Simulation summary

* hexagonal lithium beryllium antimonide (LiBeSb) (#194): DFT-PBE (remark: without LO-TO splitting) highest optical phonon frequency at Γ 546 cm⁻¹